Formula; Case; Method; Remark; Result
AlMe2(OiPr) adsorbed on fluorinated monoclinic HfO2(-111), with 18.3 F per nm²; undissociated, 0.76 molecules/nm²; r2SCAN+rVV10; "the surface is metastable, as it has a lower form; a bond of the surface opens"; "surface distortion energy 2.73 eV; molecular deformation energy on adsorption 1.24 eV; interaction energy of the deformed adsorbate and surface -6.16 eV; E_ads,nl (nonlocal dispersion part of the adsorption energy) -0.28 eV"
α-cristobalite SiO2(101) with 4.9 single silanols per nm²; "surface O atom (bonded to H and Si, and to Hf of the adsorbate; level with the adsorbate-free surface's top heavy atom) beside the adsorbed product of the step Hf-O-H* + Hf(NMe2)4 → Hf-O-Hf(NMe2)3* + HNMe2 (earlier: HfCl4 binds at O-H and loses Cl as HCl, then H2O replaces the grafted group's Cl with OH, releasing HCl (three times)), coverage 0.61 per nm²"; HSE06 ΔSCF on r2SCAN+rVV10 geometries; "its lab check passed, but had no case like this; the product may have lower forms"; "O 1s XPS peak position on a binding-energy scale zeroed at the adsorbate-free surface's vacuum level and calibrated with one measured line 539.45 eV; ΔEB(O 1s) relative to the substrate line 1.50 eV"